First-principles data

PET-OMat-S (machine-learned potential) predicts that MoCo2 [Fd-3m] has a bulk modulus of 199 GPa. r²SCAN predicts that MnP-type CrP [Pnma] has a bulk modulus of 206 GPa.